V4Mo3Sn [No. 123] by r2SCAN -> electrons per atom (filled shells, Sn 5p) 3.1, band centre from the Fermi level (filled shells, Sn 5p) -3.81 eV
C8H7CuO2S [No. 7] by r2SCAN+rVV10 -> electrons per atom (filled shells, Cu 3d) 9.8, band centre from the valence band top (filled shells, Cu 3d) -2.55 eV, electrons per atom (filled shells, H 1s) 0.6, band centre from the valence band top (filled shells, H 1s) -6.83 eV, electrons per atom (filled shells, C 2p) 2.6, band centre from the valence band top (filled shells, C 2p) -6.26 eV
Co2NiIrAl4 [No. 166] by r2SCAN -> electrons per atom (filled shells, Co 3d) 8.0, band centre from the Fermi level (filled shells, Co 3d) -2.20 eV, electrons per atom (filled shells, Ni 3d) 8.9, band centre from the Fermi level (filled shells, Ni 3d) -2.56 eV, electrons per atom (filled shells, Ir 5d) 8.3, band centre from the Fermi level (filled shells, Ir 5d) -3.73 eV
CaNi2GeP [No. 107] by r2SCAN -> electrons per atom (filled shells, P 3p) 4.0, band centre from the Fermi level (filled shells, P 3p) -4.50 eV
Ba3In8Al3 [No. 12] by r2SCAN -> electrons per atom (filled shells, Ba 5p) 5.9, band centre from the Fermi level (filled shells, Ba 5p) -13.82 eV, electrons per atom (filled shells, In 5s) 1.2, band centre from the Fermi level (filled shells, In 5s) -5.38 eV, electrons per atom (filled shells, In 5p) 2.2, band centre from the Fermi level (filled shells, In 5p) -2.75 eV
LiTlTeSe3 [No. 63] by r2SCAN+rVV10 -> electrons per atom (filled shells, Se 4p) 4.6, band centre from the Fermi level (filled shells, Se 4p) -2.12 eV
BaSrGaSi [No. 38] by r2SCAN -> electrons per atom (filled shells, Si 3p) 3.6, band centre from the Fermi level (filled shells, Si 3p) -1.67 eV
Ag6PtCl12 [No. 148] by r2SCAN+rVV10 -> electrons per atom (filled shells, Ag 4d) 9.8, band centre from the Fermi level (filled shells, Ag 4d) -2.62 eV, electrons per atom (filled shells, Pt 5d) 8.0, band centre from the Fermi level (filled shells, Pt 5d) -4.47 eV, electrons per atom (filled shells, Cl 3p) 5.4, band centre from the Fermi level (filled shells, Cl 3p) -3.09 eV
SrLaCuTe2S [No. 63] by r2SCAN+rVV10 -> electrons per atom (filled shells, La 5d) 2.0, electrons per atom (filled shells, La 4f) 0.2, band centre from the valence band top (filled shells, La 4f) -1.41 eV, electrons per atom (filled shells, Cu 3d) 9.8, band centre from the valence band top (filled shells, Cu 3d) -1.91 eV, electrons per atom (filled shells, Te 5s) 1.8
SrPdSb3 [Pbcm] by r2SCAN+rVV10 -> electrons per atom (filled shells, Pd 4d) 9.3, band centre from the Fermi level (filled shells, Pd 4d) -3.74 eV, electrons per atom (filled shells, Sb 5s) 1.8, band centre from the Fermi level (filled shells, Sb 5s) -9.26 eV, electrons per atom (filled shells, Sb 5p) 3.6, band centre from the Fermi level (filled shells, Sb 5p) -2.84 eV
Sc2Ni5GaB2 [No. 127] by r2SCAN -> electrons per atom (filled shells, Sc 3d) 1.9, band centre from the Fermi level (filled shells, Sc 3d) -2.89 eV, electrons per atom (filled shells, Ni 3d) 8.8, band centre from the Fermi level (filled shells, Ni 3d) -2.68 eV, electrons per atom (filled shells, Ga 4s) 1.2, band centre from the Fermi level (filled shells, Ga 4s) -7.33 eV
TeF4 [P212121] by r2SCAN+rVV10 -> electrons per atom (filled shells, Te 5s) 1.6, band centre from the valence band top (filled shells, Te 5s) -7.51 eV, electrons per atom (filled shells, Te 5p) 1.5, band centre from the valence band top (filled shells, Te 5p) -4.56 eV, electrons per atom (filled shells, F 2p) 5.6, band centre from the valence band top (filled shells, F 2p) -3.07 eV